Computed values

With r2SCAN meta-GGA, we obtain for a Zn atom (bonded to 4 O; 3.27 Å from the defect) at an O vacancy holding two H (charge 0; as two H on metals; the missing O was bonded to 2 In and 2 Zn; nearest metals Zn at 2.1 Å, Zn at 2.1 Å, In at 2.2 Å, In at 2.8 Å and Zn at 3.2 Å) in a-In-Zn-O (cation ratio In:Zn = 1:5) (remark: not checked against measurements; a learned potential made the glass; with the core hole its sign may differ) an initial-state Zn 1s binding-energy shift (relative to its element's mean in the defect-free film) of -0.28 eV and an initial-state Zn 1s binding-energy shift (relative to the same atom without the defect) of -0.05 eV.
Calculations on an O atom (bonded to 3 In and 1 Zn at 2.04 to 2.33 Å) in amorphous In-Ga-Zn oxide (In:Ga:Zn = 2:1:3) (defect-free, quenched sample 5) with HSE06 on r²SCAN geometries (remark: such values missed their lab check; a learned potential made the glass) yield a quadrupole coupling C_Q of ¹⁷O of -3.97 MHz.